{"formula": "Bi2Ir2O7 pyrochlore", "case": "-1.5% equibiaxial strain in (111)", "xc": "r²SCAN-L", "DOS near EF (about ±0.4 eV) [states/eV per atom]": 0.349, "E_strained − E_unstrained [meV/atom]": 6.362, "average in-plane stress (σxx + σyy)/2 (tensile > 0) [GPa]": -5.041}
{"formula": "Sr2Bi2O7", "sg": "C2/m", "xc": "DFT (PBEsol)", "bulk elastic modulus [GPa]": 67}
{"formula": "Al2SnTe", "sg": "I-42d", "case": "in the Al2SnSe lattice", "xc": "DFT (PBEsol)", "bulk elastic modulus [GPa]": 75}
{"formula": "Ti3NbFe", "sg": "C2/m", "case": "at a pressure of 2 GPa", "xc": "r2SCAN meta-GGA", "unit-cell parameter a [Å]": 15.66, "unit cell dimension b [Å]": 2.984, "cell parameter along the c axis [Å]": 6.722, "ρ_calc [g cm⁻³]": 6.338, "mean NN distance [Å]": 2.587, "minimum first-shell distance around Fe [Å]": 2.513}
{"formula": "In2SnGeS4", "sg": "P2/m", "xc": "r2SCAN meta-GGA", "ρ_calc [g cm⁻³]": 5.140, "mean NN distance [Å]": 2.771, "unit-cell parameter a [Å]": 6.885, "unit cell dimension b [Å]": 3.949, "cell parameter along the c axis [Å]": 6.894, "lattice parameter β (conventional cell) [°]": 108.8}
{"formula": "Bi2TaPO8", "sg": "P2/c", "xc": "HSE06 hybrid DFT", "computed energy band gap [eV]": 5.1}
{"formula": "ScAg5", "sg": "C2/m", "xc": "PET-MAD-S 1.6 (machine-learned potential)", "volume [Å³ per atom]": 18}
{"formula": "anti-Ruddlesden–Popper Ca4As2O", "case": "+1.5% equibiaxial strain in (100)", "xc": "GLLB-SC", "effective mass of electrons [m0]": 0.33}